Calculated properties

crystal & case & functional & remark & result \\
\hline
chlorine interstitial (Cl_i) in amorphous In-Zn oxide with In:Zn = 1:3 & avg. over sites & HSE06 + transition-state theory with r2SCAN prefactors & a learned potential made the glass; not checked against measurements; a lower hop is often missed; one hop doesn't show how mobile it is & log₁₀ of the minimum-barrier Cl site-to-site hop rate (per s), charge -1, at 100 °C -5.0; log₁₀ of the minimum-barrier Cl site-to-site hop rate (per s), charge -1, at 250 °C 0.0; log₁₀ of the minimum-barrier Cl site-to-site hop rate (per s), charge -1, at 400 °C 2.8 \\
Ni(Me-amd)2 adsorbed on Ni/Si-terminated NiSi(111) precovered with 3.9 CH3 per nm² & 1.54 nm² cell, Me-amd: N,N'-dimethylacetamidinate & rev-vdW-DF2 & the layer rearranges into a higher form than its reference, and a lower one may exist & q$_{ads}$ (Bader) -1.35 e; change in work function due to adsorption -1.08 eV; maximum harmonic vibrational wavenumber of the adsorbate 3071 cm^-1 \\
rearranged model of OH-containing a-Ta$_{2}$O$_{5}$ with HCl adsorbed at an areal density of 4.7 nm⁻² & 1.27 nm² surface cell & r2SCAN+rVV10 & a rebuilt layer, which a real surface needn't reach; one patch of a glass that a learned potential made; the starting surface has a lower form & ⟨q$_{Bader}$⟩, added H, CN_O = 1 0.64 e; mean bonded H-O interatomic distance, added H attached to 1 O 0.988 angstrom \\
baddeleyite-type HfO$_{2}$ & scandium-on-hafnium substitution neighboring a tin-on-hafnium substitution, charge 0, spin 1/2, about C1 symmetry, nucleus: Sc with 7 O at 2.05 to 2.34 Å, part of the defect, 2.19 Å from the atom with the most spin & DD-PBE0 on HSE06 geometries & transition-metal guests' couplings missed their lab check & isotropic ⁴⁵Sc hyperfine coupling constant A$_{iso}$ -11.8 MHz; ⁴⁵Sc dipolar hyperfine coupling constant T (A$_{∥}$ = a$_{iso}$ + 2T) -0.32 MHz \\
a-InGaO (In:Ga = 3:1) & In atom (neighbours O at 2.07, 2.09, 2.27 and 2.31 Å; H at 1.80 Å; nearest metal In at 3.09 Å; 1.8 Å from the defect) at interstitial H (charge -1; as H on metal; nearest metals In at 1.8 Å, In at 2.0 Å, Ga at 2.9 Å, In at 3.1 Å and In at 3.3 Å) & LAK ΔSCF on r2SCAN geometries & not checked against measurements; a learned potential made the glass; usually not the lowest form at this charge; without the cell's charged background, about 0.2 eV higher per unit of positive charge & In 3d XPS binding energy shift vs. the mean over In atoms in the defect-free film 0.22 eV \\
isolated Os adatom on Pt(100) & - & transition-state theory on RPBE with r2SCAN+rVV10's prefactor & the same calculation in r2SCAN+rVV10 missed its lab check on barriers; the adatom is metastable, as it's lower once it enters or rearranges the surface & adatom hop rate per path along the easy diffusion direction at 25 °C 5.4e-13 s⁻¹; adatom hop rate per path along the easy diffusion direction at 100 °C 5e-08 s⁻¹; adatom hop rate per path along the easy diffusion direction at 250 °C 0.023 s⁻¹; adatom hop rate per path along the easy diffusion direction at 400 °C 31 s⁻¹ \\
polar orthorhombic ZrO$_{2}$ with Ce substituting for 6.25% of the cations & (001) film with ε$_{xx}$ = ε$_{yy}$ = +3% in the film plane, one Zr$_{30}$Ce$_{2}$O$_{64}$ SQS supercell, homogeneous reversal via space group Pbcm, O atoms traversing the cation planes & HSE06 on r2SCAN+rVV10 geometries & not checked against measurements & polarization reversal barrier 194.8 meV per formula unit \\
protolytic elimination of HF from AlF$_{3}$ + PH$_{3}$ to form Al(PH$_{2}$)F$_{2}$ in the gas phase & - & transition-state theory with Eckart tunneling on CCSD(T)//ωB97X-D3(BJ) & the same calculation in ωB97M-V missed its lab check on rates & common logarithm of the high-pressure limiting rate coefficient in cm³ molecule⁻¹ s⁻¹ at 100 °C -27.4; common logarithm of the high-pressure limiting rate coefficient in cm³ molecule⁻¹ s⁻¹ at 200 °C -24.3; common logarithm of the high-pressure limiting rate coefficient in cm³ molecule⁻¹ s⁻¹ at 300 °C -22.2; common logarithm of the high-pressure limiting rate coefficient in cm³ molecule⁻¹ s⁻¹ at 400 °C -20.7 \\
the reaction SiH3SiHSiH2* → SiH2SiH* + SiH3* on Co/Si-terminated CoSi2(110) & - & r2SCAN+rVV10//rev-vdW-DF2 & the same calculation in rev-vdW-DF2 missed its lab check; the saddle is mainly another motion than the bond's breaking & activation energy from the adsorbed reactant 0.10 eV \\
bare GaAs (110) slab subjected to −1.5% in-plane strain & reaction AsH3(g) → AsH2* + H* (dissociative adsorption; AsH2 goes to the Ga atom and H to the As atom) at two bonded surface atoms (bare Ga and bare As), 1.31 nm² surface cell & HSE06-D3(BJ)//r2SCAN+rVV10 & not checked against measurements & energy of adsorption before reaction, with negative values for bound states -0.83 eV; reaction energy ΔE, separated reactants → product -0.32 eV; reaction energy relative to the separated reactants, product at the best site found -0.91 eV \\
monoclinic ZrO$_{2}$ & nickel-on-zirconium substitution, N↑ − N↓ equivalent to 2 μB at q = 0 and 1 μB at q = -1 & HSE06 & the same atoms are lower as another defect & ΔQ (0/-1) 2.69 amu^½ Å; largest shift in atomic position between the relaxed 0 and -1 charge states 0.19 angstrom \\
an O vacancy near the interface of SiO2 on GaN(1-100) & 0.7 Å into the amorphous SiO2 from interface 1, total charge 0, reaction: the O vacancy + H2 → 2 H on its cations & r2SCAN & one path at one site in one model; an end point may not be fully relaxed; not checked against measurements & formation energy of the initial state from the neutral site and gas-phase H$_{2}$ 0.28 eV \\
bare β-Ga2O3(010) & C atom (bonded to H and 2 C) of intact adsorbed hexafluoroacetylacetone (enol), coverage 0.73 per nm² & HSE06 ΔSCF on r2SCAN+rVV10 geometries & its lab check passed, but had no case like this; the surface is metastable, as it has a lower form; at best metastable, as a reacted form is lower; a bond of the surface opens & binding energy E$_{b}$ of the carbon 1s level with respect to the vacuum level of the surface without adsorbates (calibrated to one measured line) 290.93 eV \\
otherwise unpassivated InN(10$\bar{1}$0) surface & reaction H2(g) + Cl* → H* + HCl(g) (exchange with a surface group; the molecule's H atom bonds to the surface group's Cl atom, and the rest of the molecule stays on the surface) at a surface In atom, H bonded to a neighbouring N, A = 1.61 nm² per cell & r2SCAN+rVV10 & the saddle may be that of another motion & TS distance between the H and Cl atoms that become bonded 1.32 angstrom; TS bond length of the H–H bond that is cleaved 1.54 angstrom; d(In–Cl) at the TS (bond cleaved) 3.78 angstrom; lower bound on the imaginary vibrational wavenumber of the transition state 21 cm^-1 \\
amorphous 2:1:3 indium-gallium-zinc oxide & Zn atom (bonded to 4 O; 2.48 Å from the defect) at interstitial H (charge -1; as H on metal; nearest metals In at 1.8 Å, Zn at 2.4 Å, Zn at 2.5 Å, In at 2.8 Å and Zn at 3.0 Å) & r2SCAN & such values missed their lab check; a learned potential made the glass; usually not the lowest form at this charge & C_Q(⁶⁷Zn) 21.4 MHz; EFG asymmetry parameter η 0.58 \\
gaseous TaCpCl4 & name: tetrachloro(cyclopentadienyl)tantalum & binary-encounter-Bethe (BEB) theory on G0W0 levels//ωB97X-D3(BJ) & not checked against measurements & 100 eV total electron ionisation (EI) cross-section 28.8 Å²; 200 eV total electron ionisation (EI) cross-section 22.4 Å²; 500 eV total electron ionisation (EI) cross-section 12.9 Å²; 1000 eV total electron ionisation (EI) cross-section 7.75 Å² \\